DFT results

A (10-10) slab of AgTiGe (about 12 Å thick (on the ordered crystal's own axes), with Pd for the outermost Ag) was studied in WC, where its magnetic moment equals 0.15 μB/atom. Within DFT-PBEsol, the (1 0 0) surface plane of MnAs (space group Pnma, #62) (5.4 Å film) is found to have a magnetic moment of 1.41 μB/atom. A (110) slab of YCu (about 7 Å thick, with Zr for the outermost Y) was studied in DFT-PBEsol, where its magnetic moment equals 0.00 μB/atom. Within DFT-PBE, the (001) surface of Fe4Co (space group I4/mmm) (14.3 Å film) is found to have a magnetic moment of 2.47 μB/atom. Within DFT-PBEsol, the (0 1 0) surface plane of CoFe (space group P2<sub>1</sub>/m, #11) (5.9 Å film) is found to have a magnetic moment of 2.26 μB/atom. Within PBE+U, a 2D sheet of CdCl2-type CoCl<sub>2</sub> (1 layer) is found to have a magnetic moment of 1.00 μB/atom. Within DFT-PBEsol, the (11-20) surface plane of Sc<sub>2</sub>V (space group P-6m2, #187) (11.7 Å film) is found to have a magnetic moment of 0.50 μB/atom. Within DFT-PBEsol, ordered ScCoSn<sub>0.5</sub>Si<sub>0.5</sub> (space group Fmm2, #42) is found to have a magnetic moment of 0.00 μB/atom. The (1 1 0) surface plane of RuFe<sub>2</sub>Ni (space group P4/mmm, #123) (4.2 Å film) was studied in DFT-r2SCAN, where its magnetic moment equals 2.14 μB/atom. The (11-20) surface plane of PdNi (space group P-6m2, #187) (8.0 Å film) was studied in DFT-PBEsol, where its magnetic moment equals 0.55 μB/atom. Within DFT-PBEsol, inverse perovskite Sm<sub>3</sub>InN is found to have a magnetic moment of 3.48 μB/atom. The (11-20) surface plane of NiAs<sub>2</sub>O<sub>6</sub> (space group P-31m, #162) (9.7 Å film) was studied in DFT-PBE, where its magnetic moment equals 0.22 μB/atom. Within DFT-PBE, CrNbSe<sub>4</sub> (space group Pmn2<sub>1</sub>, #31) is found to have a magnetic moment of 0.43 μB/atom. The (0 0 1) surface plane of CoCu<sub>5</sub> (space group P2/m, #10) (6.2 Å film) was studied in DFT-PBEsol, where its magnetic moment equals 0.23 μB/atom. Within DFT-PBEsol, a (111) slab of Au<sub>3</sub>Cu (about 9 Å thick, with Ni for the outermost Au) is found to have a magnetic moment of 0.23 μB/atom. The (11-20) surface plane of AgCrS<sub>2</sub> (space group R3m, #160) (7.1 Å film) was studied in DFT-PBE, where its magnetic moment equals 0.75 μB/atom. Within DFT-PBEsol, VTaO4 (space group Cmmm) is found to have a magnetic moment of 0.33 μB/atom. FeB-type MnB was studied in rev-vdW-DF2, where its magnetic moment equals 0.87 μB/atom. Experimentally, it has a saturation moment per atom of 0.96 μB. Within DFT-PBE, the (1 1 0) surface plane of C1b MnPtSb (11.0 Å film) is found to have a magnetic moment of 1.35 μB/atom. CdCl2-type NiCl<sub>2</sub> was studied in LDA+U, where its magnetic moment equals 0.67 μB/atom. A sheet of MnTiI6 (space group R3) (1 layer) was studied in DFT-PBE, where its magnetic moment equals 0.62 μB/atom. Within WC, the (1 0 0) surface plane of LiCoPO<sub>4</sub> (space group I-4, #82) (9.5 Å film) is found to have a magnetic moment of 0.43 μB/atom. A 2D sheet of Ca<sub>2</sub>FeO<sub>3</sub>Cl (space group P4/nmm, #129) (2 layers) was studied in optB88-vdW, where its magnetic moment equals 0.60 μB/atom. KCuBi2O6 (space group R32) was studied in DFT-PBE, where its magnetic moment equals 0.02 μB/atom.